Computed values

Calculations on calcite-type NaNO3 with r²SCAN yield a formation energy of -1.00 eV per atom. As measured, NaNO3 (R-3c) has a formation enthalpy of -467 kJ/mol (298 K).
Calculations on IrRhBa2Sb2 (P-4m2) with r2SCAN+rVV10 yield a formation energy of -0.69 eV per atom.
Calculations on Ba(OH)Br·2H2O (P4/nmm) with r²SCAN yield a formation energy of -1.53 eV per atom.
Calculations on BiNaK2Br6 (P2_1/c) with r²SCAN yield a formation energy of -1.52 eV per atom.
Calculations on Ni3Pr2As4 (P-4m2) with r²SCAN yield a formation energy of -0.94 eV per atom.
Calculations on Zr4CuS8 (R-3m) (non-spin-polarized) with r²SCAN yield a formation energy of -1.59 eV per atom.
Calculations on NiPtAs (P4/nmm) with r²SCAN yield a formation energy of -0.16 eV per atom.
With r2SCAN+rVV10, we obtain for CsI2Br (Pnma) a formation energy of -1.06 eV per atom.
Calculations on MgC2N2 (P-43m) with r²SCAN yield a formation energy of -0.14 eV per atom.
With r2SCAN+rVV10, we obtain for PtBaP (P2_13) a formation energy of -1.25 eV per atom.
Calculations on LaCaBa2Si2 (P-4m2) with GGA-PBE yield a formation energy of -0.40 eV per atom.
With r2SCAN+rVV10, we obtain for HfPdF6 (R-3) a formation energy of -3.05 eV per atom.
Calculations on RuAsSe (P21/c) with r²SCAN yield a formation energy of -0.55 eV per atom.
Calculations on ordered Pd2Sb0.5P0.5 (Cmc2_1) with r²SCAN yield a formation energy of -0.47 eV per atom.
Calculations on InMgCsF6 (Imma) with r²SCAN yield a formation energy of -3.25 eV per atom.
Calculations on NiPbTeO6 (P312) with r2SCAN+U yield a formation energy of -1.13 eV per atom.